Compound	Symmetry	Method	Result
Ir₄Sc₅Sn	No. 123	DFT-r2SCAN	nearest-neighbour Sc–Ir distance 2.76 angstrom; first-neighbor distance r(Sn–Sn) 3.15 angstrom
HfZr5Co6	Immm	DFT-r2SCAN	Hf-site μ_spin magnitude (incl. SOC) 0.20 μB; Zr-site μ_spin magnitude (incl. SOC) 0.20 μB; Co-site μ_spin magnitude (incl. SOC) 1.48 μB; total spin moment M_spin with spin–orbit coupling (SOC) 5.94 μB per formula unit
Cr₃MnO₂₄P₆	No. 1	r2SCAN+U	pressure coefficient of the band gap dE_g/dP 26.1 meV/GPa; theoretical hydrostatic deformation potential of the gap (dE_g/dlnV) -1.72 eV; theoretical direct-gap volume deformation potential aV -1.77 eV; volume scaling exponent of the magnetic moment 0.73; inverse volume compressibility 65.8 GPa
Cr₃Mn₃O₈	No. 12	r2SCAN+U	nearest-neighbour Mn–O distance 1.96 angstrom; nearest-neighbour Cr–O distance 1.98 angstrom
monoclinic SiP2O7	P21/c	DFT-r2SCAN	K0 69 GPa
GeTh₂	No. 140	DFT-r2SCAN	electronic density of states at the Fermi level N(EF) 0.60 per eV per atom
La3ZnAl2	P-3m1	DFT-r2SCAN	reflectivity at 450 nm 67 %; reflectivity at 550 nm 60 %; reflectivity at 633 nm 57 %; reflectivity at 650 nm 57 %
K₃NaO₆Pb₂	No. 12	DFT-r2SCAN	bandgap (r2SCAN, SOC not included) 1.90 eV